Simulation summary

At the LAK on r²SCAN geometries level, a Zn atom (bonded to 4 O; 3.12 Å from the defect) at interstitial H (charge -1; as a hydroxyl; nearest metals In at 2.4 Å, In at 2.6 Å, Zn at 2.6 Å, Zn at 2.8 Å and Ga at 2.9 Å) in InGaZnO₄ quenched into the amorphous state at 270 K ps⁻¹ (remark: such values missed their lab check; a learned potential made the glass; it may ionize in a larger cell; metals trap two of the electrons, and in HSE06 such forms are almost never as stable as charge +1; includes a lasting rearrangement of the glass) shows a zinc-67 quadrupolar coupling C_Q of 23.6 MHz.
According to DFT-r2SCAN, a Zn atom (bonded to 4 O; 3.72 Å from the defect) at an O vacancy holding one H (charge -1; as H on metal; the missing O was bonded to 2 In and 1 Zn; nearest metals Zn at 1.9 Å, In at 2.1 Å, In at 2.2 Å, Zn at 2.6 Å and Zn at 2.9 Å) in amorphous In-Zn oxide (In:Zn = 1:3) (remark: such values missed their lab check; a learned potential made the glass; it may ionize in a larger cell; metals trap two of the electrons, and in HSE06 such forms are almost never as stable as charge +1) has a zinc-67 quadrupolar coupling C_Q of 18.8 MHz and an asymmetry parameter of the nuclear quadrupole interaction of 0.89.
At the LAK on r²SCAN geometries level, a Zn atom (bonded to 4 O; 3.88 Å from the defect) at an O vacancy holding two H (charge 0; as two H on metals; the missing O was bonded to 4 Zn; nearest metals Zn at 1.9 Å, Zn at 1.9 Å, Zn at 2.3 Å, Zn at 2.4 Å and Zn at 3.1 Å) in amorphous In-Zn oxide (In:Zn = 1:5) (remark: such values missed their lab check; a learned potential made the glass) shows a zinc-67 quadrupolar coupling C_Q of 13.9 MHz.
At the LAK on r²SCAN geometries level, a Zn atom (with a share of the trapped electrons; neighbours O at 1.97, 2.00 and 2.03 Å; nearest metal Ga at 2.37 Å; 2.61 Å from the defect) at interstitial H (charge -1; as a hydroxyl; nearest metals Zn at 2.4 Å, Zn at 2.5 Å, Zn at 2.6 Å, Zn at 2.6 Å and Ga at 3.2 Å) in amorphous Ga-Zn-O with Ga:Zn = 1:2 (remark: such values missed their lab check; a learned potential made the glass; metals trap two of the electrons, and in HSE06 such forms are almost never as stable as charge +1; includes a lasting rearrangement of the glass) shows a zinc-67 quadrupolar coupling C_Q of 15.8 MHz and an asymmetry parameter of the nuclear quadrupole interaction of 0.69.
According to r²SCAN with semicore states, a Zn atom (bonded to 3 O at 1.86 to 2.02 Å) in amorphous Ga-Zn-O with Ga:Zn = 1:5 (defect-free quenched configuration #4) (remark: such values missed their lab check; a learned potential made the glass; the sign means little, as η is near 1) has a zinc-67 quadrupolar coupling C_Q of -42.7 MHz.
According to DFT-r2SCAN, a Zn atom (neighbours O at 1.82, 1.90 and 1.93 Å; nearest metal In at 3.02 Å; 2.03 Å from the defect) at an O vacancy (charge +2; the missing O was bonded to 1 In and 2 Zn; nearest metals Zn at 2.0 Å, In at 2.1 Å, Zn at 2.4 Å, Zn at 3.4 Å and Zn at 3.4 Å) in amorphous In-Zn oxide (In:Zn = 1:1) (remark: such values missed their lab check; a learned potential made the glass; includes a lasting rearrangement of the glass) has a zinc-67 quadrupolar coupling C_Q of 55.2 MHz and an asymmetry parameter of the nuclear quadrupole interaction of 0.49.
At the DFT-r2SCAN level, a Zn atom (bonded to 4 O and 1 H; to 4 O without the defect; 1.94 Å from the defect) at an O vacancy with one H 3.9 Å away (charge -1; as H on metal; the missing O was bonded to 1 In and 2 Ga; the metals nearest to the vacant site are In at 1.4 Å, Ga at 1.7 Å, Zn at 2.2 Å, Ga at 2.8 Å and Zn at 3.6 Å) in amorphous In-Ga-Zn oxide (In:Ga:Zn = 1:2:1) (remark: such values missed their lab check; a learned potential made the glass; metals trap two of the electrons, and in HSE06 such forms are almost never as stable as charge +1) shows a zinc-67 quadrupolar coupling C_Q of -5.6 MHz and an asymmetry parameter of the nuclear quadrupole interaction of 0.36.
According to HSE06 on r²SCAN geometries, a Zn atom (bonded to 4 O; 3.43 Å from the defect) at an O vacancy with one H 3.1 Å away (charge -1; as H on metal; the missing O was bonded to 2 Ga and 1 Zn; the metals nearest to the vacant site are In at 1.8 Å, Zn at 2.1 Å, Ga at 2.7 Å, In at 3.0 Å and Ga at 3.1 Å) in amorphous In-Ga-Zn oxide (In:Ga:Zn = 1:1:2) (remark: such values missed their lab check; a learned potential made the glass; it may ionize in a larger cell; metals trap two of the electrons, and in HSE06 such forms are almost never as stable as charge +1; the sign means little, as η is near 1) has a zinc-67 quadrupolar coupling C_Q of -16.5 MHz.
According to HSE06 on r²SCAN geometries, a Zn atom (bonded to 4 O; 3.19 Å from the defect) at an O vacancy with one H 2.5 Å away (charge -1; as H on metal; the missing O was bonded to 1 In and 3 Zn; the metals nearest to the vacant site are In at 1.6 Å, Zn at 1.8 Å, Zn at 1.8 Å, Zn at 2.1 Å and In at 3.4 Å) in amorphous In-Zn-O with In:Zn = 1:2 (remark: such values missed their lab check; a learned potential made the glass; it may ionize in a larger cell; metals trap two of the electrons, and in HSE06 such forms are almost never as stable as charge +1) has a zinc-67 quadrupolar coupling C_Q of 22.2 MHz.
At the LAK on r²SCAN geometries level, a Zn atom (bonded to 5 O at 2.00 to 2.28 Å) in amorphous In-Ga-Zn oxide (In:Ga:Zn = 3:2:1) (defect-free, quenched sample 5) (remark: such values missed their lab check; a learned potential made the glass) shows a zinc-67 quadrupolar coupling C_Q of 22.7 MHz.
At the HSE06 on r²SCAN geometries level, a Zn atom (bonded to 3 O and 1 H; to 4 O without the defect; 1.77 Å from the defect) at an O vacancy holding two H (charge 0; as two H on metals; the missing O was bonded to 1 Ga and 2 Zn; nearest metals Ga at 1.8 Å, Zn at 2.0 Å, Zn at 2.1 Å, Zn at 2.8 Å and Zn at 3.7 Å) in amorphous Ga-Zn oxide (Ga:Zn = 1:1) (remark: such values missed their lab check; a learned potential made the glass) shows a zinc-67 quadrupolar coupling C_Q of -19.9 MHz.
At the HSE06 on r²SCAN geometries level, a Zn atom (bonded to 3 O; 3.81 Å from the defect) at interstitial H (charge +1; as a hydroxyl; nearest metals Zn at 2.4 Å, Zn at 2.4 Å, In at 2.5 Å, In at 2.6 Å and In at 2.7 Å) in amorphous oxide with a metal composition of In:Ga:Zn = 2:1:3 (remark: such values missed their lab check; a learned potential made the glass) shows a zinc-67 quadrupolar coupling C_Q of 46.4 MHz.
According to LAK on r²SCAN geometries, a Zn atom (bonded to 4 O; 2.96 Å from the defect) at interstitial H (charge -1; as H on metal; nearest metals Ga at 1.6 Å, Ga at 2.7 Å, Zn at 2.8 Å, Zn at 3.0 Å and Ga at 3.0 Å) in amorphous Ga-Zn-O with Ga:Zn = 2:1 (remark: such values missed their lab check; a learned potential made the glass; usually not the lowest form at this charge; includes a lasting rearrangement of the glass) has a zinc-67 quadrupolar coupling C_Q of 27.7 MHz.
According to LAK on r²SCAN geometries, a Zn atom (bonded to 4 O at 1.93 to 2.06 Å) in amorphous Ga-Zn-O with Ga:Zn = 5:1 (defect-free quenched configuration #5) (remark: such values missed their lab check; a learned potential made the glass) has a zinc-67 quadrupolar coupling C_Q of 25.7 MHz.
At the DFT-r2SCAN level, a Zn atom (bonded to 5 O; 3.78 Å from the defect) at an O vacancy holding one H (charge -1; as H on metal; the missing O was bonded to 1 Ga and 2 Zn; nearest metals Ga at 1.6 Å, Zn at 1.7 Å, Zn at 2.3 Å, Zn at 3.1 Å and Zn at 3.2 Å) in amorphous In-Ga-Zn oxide (In:Ga:Zn = 1:1:4) (remark: such values missed their lab check; a learned potential made the glass; metals trap two of the electrons, and in HSE06 such forms are almost never as stable as charge +1) shows a zinc-67 quadrupolar coupling C_Q of -15.3 MHz and an asymmetry parameter of the nuclear quadrupole interaction of 0.38.
According to DFT-r2SCAN, a Zn atom (bonded to 4 O; 2.50 Å from the defect) at interstitial H (charge +1; as a hydroxyl; nearest metals Zn at 2.5 Å, Zn at 2.5 Å, Ga at 2.5 Å, In at 2.7 Å and In at 3.2 Å) in amorphous oxide with a metal composition of In:Ga:Zn = 2:1:2 (remark: such values missed their lab check; a learned potential made the glass) has a zinc-67 quadrupolar coupling C_Q of 19.0 MHz and an asymmetry parameter of the nuclear quadrupole interaction of 0.30.
According to HSE06 on r²SCAN geometries, a Zn atom (bonded to 4 O; 3.47 Å from the defect) at interstitial H (charge -1; as a hydroxyl; nearest metals Ga at 2.5 Å, Zn at 2.7 Å, Ga at 2.8 Å, Zn at 2.9 Å and In at 2.9 Å) in amorphous oxide with a metal composition of In:Ga:Zn = 1:3:6 (remark: such values missed their lab check; a learned potential made the glass; metals trap two of the electrons, and in HSE06 such forms are almost never as stable as charge +1; includes a lasting rearrangement of the glass) has a zinc-67 quadrupolar coupling C_Q of 19.2 MHz.
At the HSE06 on r²SCAN geometries level, a Zn atom (bonded to 4 O; 2.47 Å from the defect) (the lower in coupling of 2 such) at interstitial H (charge -1; as a hydroxyl; nearest metals Zn at 2.4 Å, Zn at 2.5 Å, Zn at 2.5 Å, Zn at 2.6 Å and In at 3.0 Å) in amorphous In-Zn oxide (In:Zn = 2:1) (remark: such values missed their lab check; a learned potential made the glass; it may ionize in a larger cell; metals trap two of the electrons, and in HSE06 such forms are almost never as stable as charge +1) shows a zinc-67 quadrupolar coupling C_Q of -10.8 MHz.
At the HSE06 on r²SCAN geometries level, a Zn atom (bonded to 4 O; 3.67 Å from the defect) at an O vacancy holding one H (charge -1; as H on metal; the missing O was bonded to 3 In; nearest metals In at 2.0 Å, In at 2.1 Å, In at 2.3 Å, In at 3.1 Å and In at 3.3 Å) in amorphous In-Ga-Zn oxide (In:Ga:Zn = 4:1:1) (remark: such values missed their lab check; a learned potential made the glass; metals trap two of the electrons, and in HSE06 such forms are almost never as stable as charge +1; includes a lasting rearrangement of the glass) shows a zinc-67 quadrupolar coupling C_Q of 27.3 MHz.